Simulation summary

Q: What does r2SCAN with independent particles and HSE06's gap, at long wavelengths give for tetragonal Ca2ZnN2 (space group I4/mmm, tetragonal)?
A: The long-wavelength birefringence in the independent-particle approximation is 0.486 and the index of refraction n(λ → ∞) at the independent-particle level is 2.37.

Task: estimate the r2SCAN+rVV10 with independent particles and HSE06's gap, at long wavelengths result for monoclinic Cd2Br5(CN) (space group Cm, monoclinic).
Answer: long-wavelength birefringence in the independent-particle approximation 0.746 and index of refraction n(λ → ∞) at the independent-particle level 1.93

Q: What does r2SCAN+rVV10 with independent particles and HSE06's gap, at long wavelengths give for defect chalcopyrite HgAl2Se4 (space group I-4)?
A: The long-wavelength birefringence in the independent-particle approximation is 0.056 and the index of refraction n(λ → ∞) at the independent-particle level is 2.52.

Task: estimate the r2SCAN+rVV10 with independent particles and HSE06's gap, at long wavelengths result for orthorhombic Sr3P4 (space group Fdd2, orthorhombic).
Answer: long-wavelength birefringence in the independent-particle approximation 0.400 and index of refraction n(λ → ∞) at the independent-particle level 2.92